TASK on r2SCAN+rVV10 geometries run on HfS2 (P-3m1) with Nb on 2.08% of the Hf sites (3.1×10²⁰ cm⁻³), bulk layered crystal, periodic array of neutral dopants, at the undoped r2SCAN+rVV10 lattice, site symmetry 2/m, no spin-orbit coupling (remark: not checked against measurements; another form is close in energy, and other methods may prefer it; one dopant per cell can't show mixed charge states) finished: number of mobile carriers per dopant in the bands of the host = 0.00
HSE06 on r2SCAN geometries run on cubic BN (F-43m) with C on 1.56% of the N sites (1.3×10²¹ cm⁻³), periodic array of neutral dopants, at the undoped r2SCAN lattice, site symmetry 3m, no spin-orbit coupling (remark: not checked against measurements; another form is close in energy, and other methods may prefer it; one dopant per cell can't show mixed charge states) finished: number of mobile carriers per dopant in the bands of the host = 0.00
LAK on r2SCAN+rVV10 geometries run on 2H-MoTe2 (P63/mmc) with Re on 3.12% of the Mo sites (4.1×10²⁰ cm⁻³), bulk layered crystal, periodic array of neutral dopants, at the undoped r2SCAN+rVV10 lattice, site symmetry mm2, no spin-orbit coupling (remark: not checked against measurements; another form is close in energy, and other methods may prefer it; one dopant per cell can't show mixed charge states) finished: number of mobile carriers per dopant in the bands of the host = 0.00
DFT-r2SCAN run on rutile GeO2 (P42/mnm) with Ti on 4.17% of the Ge sites (1.5×10²¹ cm⁻³), periodic array of neutral dopants, at the undoped r2SCAN lattice, no spin-orbit coupling (remark: not checked against measurements) finished: number of mobile carriers per dopant in the bands of the host = 0.00
LAK on r2SCAN+rVV10 geometries run on HfS2 (P-3m1) with P on 2.08% of the S sites (6.2×10²⁰ cm⁻³), bulk layered material, ordered neutral dopants, lattice constants fixed at pristine r2SCAN+rVV10 values, SOC neglected (remark: not checked against measurements; one dopant per cell can't show mixed charge states) finished: number of mobile carriers per dopant in the bands of the host = 0.00
DFT-r2SCAN run on InGaZnO4:B (R3m, 11.1% substitution on the Ga site, [B] = 1.4×10²¹ cm⁻³), crystalline, Ga and Zn in distinct layers, ordered neutral dopants, lattice constants fixed at pristine r2SCAN values, dopant site symmetry m, SOC neglected (remark: not checked against measurements; another form is close in energy, and other methods may prefer it) finished: number of mobile carriers per dopant in the bands of the host = 0.00
TASK on r2SCAN geometries run on GaN in the P63mc structure containing 6.1×10²⁰ indium impurities per cubic centimeter on 1.39% of the gallium lattice positions, neutral dopants on a regular lattice, r2SCAN cell of the dopant-free crystal, SOC off (remark: not checked against measurements) finished: number of mobile carriers per dopant in the bands of the host = 0.00